Calculated properties

When a (100)-oriented surface of Zr3Ga2 [P4/mbm] (3.6 Å film) is calculated with PBEsol, the E_surf is 2.21 J/m^2. When a (010)-oriented surface of Cd3SSeTe [Imm2] (8.8 Å film) is calculated with HSE06@PBE, the theoretical minimum direct band gap is 1.845 eV. We ran PBE+D3 on a (111)-oriented surface of L12-ordered Au3Cu (11.5 Å film) (remark: doubtful: the k-mesh, or the interpolation on it, may be too coarse) and found that its density of states N(E) averaged over approximately EF ± 0.2 eV is 0.411 states/eV per atom. We ran LDA on the (11-20) surface of SnSiC2 [R3m] (6.6 Å film) and found that its VBM depth below vacuum is 5.27 eV.